Simulation summary

HSE06 with a spin-orbit shift predicts that Bi2Te3 on ZrNI has a computed lower sheet's gap of 1.168 eV and a computed upper sheet's gap of 0.439 eV.
HSE06 with a spin-orbit shift predicts that the TeO₂/Bi₂Se₃ vdW heterojunction has a computed lower sheet's gap of 0.792 eV and a computed upper sheet's gap of 3.665 eV.
HSE06 with a spin-orbit shift predicts that the GeBi₂Te₄/ZnPS₃ vdW heterojunction has a computed lower sheet's gap of 3.430 eV and a computed upper sheet's gap of 0.532 eV.
HSE06 with a spin-orbit shift predicts that the GeBi₂Te₄/CdI₂ vdW heterojunction has a computed lower sheet's gap of 3.116 eV and a computed upper sheet's gap of 0.532 eV.